First-principles data

Compound; Space group; Case; Method; Remark; Result
trigonal Sr3Ag2Zn2P4; No. 164; (10-10) plane strained biaxially by +2.4%; GGA-PBEsol; -; theoretical bandgap 0.00 eV
BaNiGe2; Cmcm; -; MACE-MPA-0 (machine-learned potential); without LO-TO splitting; highest Γ-point phonon frequency 190 cm⁻¹